Computed values

Task: estimate the DFT-r2SCAN result for YScRhIr [F-43m, No. 216].
Answer: electrons per atom (filled shells, Ir 5d) 8.1 and band centre from the Fermi level (filled shells, Ir 5d) -2.79 eV

Q: What does r²SCAN+rVV10 give for Ba3MgGa [Cmcm]?
A: The electrons per atom (filled shells, Ba 5p) is 6.0, the band centre from the Fermi level (filled shells, Ba 5p) is -14.24 eV, the electrons per atom (filled shells, Ga 4s) is 1.7, the band centre from the Fermi level (filled shells, Ga 4s) is -5.44 eV, the electrons per atom (filled shells, Ga 4p) is 3.3 and the band centre from the Fermi level (filled shells, Ga 4p) is -0.83 eV.